Calculated properties

transition-state theory on r2SCAN+rVV10 gives the reaction [C4H9S]* + Mo(PhEt)2 → [C4H9S]Mo(PhEt)* + PhEt (Mo(PhEt)2 = bis(ethylbenzene)molybdenum) at a full inhibitor layer of butanethiol (bound by BuSH → C4H9S* + ½ H2; 5.6 per nm²), less one molecule per cell, on clean TiN (100) facet (lateral cell area 1.78 nm², under 10 Pa of gas) (remark: not checked against measurements; from a constrained structure, not a true saddle; its electronic state is in doubt; the reference layer relaxed to a lower form; with estimated vibrations) an Arrhenius Ea of the reaction from the adsorbed state at 250 °C of 3.32 eV, a lg(A/s⁻¹) for the forward reaction of the adsorbed reactant, T = 250 °C of 12.8 and a common logarithm of the forward reaction rate coefficient (per second, from the adsorbed state) at 250 °C of -19.2.
transition-state theory on ωB97M-V//r2SCAN+rVV10 gives the reaction N-H* + Ru(EtCp)2 → N-Ru(EtCp)* + EtCpH (Ru(EtCp)2 = bis(ethylcyclopentadienyl)ruthenium) at a full inhibitor layer of methanesulfonic acid (bound by MeSO3H + NH2* → CH3SO3* + NH3; 3.4 per nm²), less one molecule per cell, on non-crystalline Si3N4 with 4.3 surface NH2 and 4.3 surface NH per square nanometer (lateral cell area 1.16 nm², under 10 Pa of gas) (remark: not checked against measurements; a spectator ligand has slipped on or left its metal; an unconfirmed saddle; its edge-sharing tetrahedra may be unusually reactive; one patch of a glass that a learned potential made; the slab has a lower form; with estimated vibrations) an Arrhenius Ea of the reaction from the adsorbed state at 250 °C of 3.70 eV, a common logarithm of the forward reaction rate coefficient (per second, from the adsorbed state) at 250 °C of -22.7, a log kb (base 10, backward reaction, s⁻¹) at 250 °C of -0.8 and a log10 of the reactive sticking coefficient at 250 °C of -32.1.